DFT results

rev-vdW-DF2 predicts that subsurface interstitial N under the Rh(110) surface (1.6 N atoms/nm², most stable site 2.15 to 4.3 Å deep) (remark: this method missed its lab check on pure metals) has an E<sub>abs</sub>(N) vs. NH<sub>3</sub>(g) − 3/2 H<sub>2</sub>(g) (exothermic if < 0) of 2.53 eV and a relative energy (on-surface nitrogen taken as zero) of 1.95 eV.